First-principles data

Formula  Space group  Case  Functional  Result
SrTiB<sub>4</sub>  Cmmm  -  PBEsol  mean atomic volume 10.7 Å3/atom
titanium ditelluride  P6<sub>3</sub>mc  bismuth on the tellurium site (BiTe) (site 1 of 2), on 1 of 16 sublattice sites  optPBE-vdW  DOS within ~0.4 eV of E<sub>F</sub> 0.577 states/eV per atom
BeHgTe4Zn2  No. 82  Li_i⁰ defect, 32-atom supercell, referenced to the pure elements  r2SCAN+D4  formation energy E<sub>f</sub> 0.26 eV
HfZrVS<sub>6</sub>  P312  2D form, 2-layer-thick film  rVV10  calculated electronic band gap 0.00 eV